crystal & space group & theory & result \\
\hline
Sr$_{2}$RhCu & Amm2, #38 & r2SCAN meta-GGA & color coordinate L* 74; CIELAB a* (+ red, − green) 2; CIELAB b* (+ yellow, − blue) 2; chroma C* 3 \\
SrMgZn$_{3}$ & P4$_{2}$/mmc, #131 & r2SCAN meta-GGA & Im ε$_{inter}$ at ħω = 3 eV 5.6; Im ε$_{inter}$ at ħω = 5 eV 3.4 \\
C20H30MnN16O4S2 & P-1 & r2SCAN+rVV10 & width of the fully spin-polarized energy window below the VBM 1.38 eV; spin splitting between the conduction band edges 0.00 eV \\
BaNiC$_{2}$ & Amm2, #38 & r2SCAN shifted to the HSE06 gap & static index of refraction (electronic only) 3.24; electronic part of the relative permittivity (ε$_{el}$) 10.5; 589 nm refractive index 4.10; birefringence Δn at long wavelengths 0.633; birefringence (λ = 589 nm) 1.263; direct optical absorption onset E$_{onset}$ at 1 μm⁻¹ 1.22 eV \\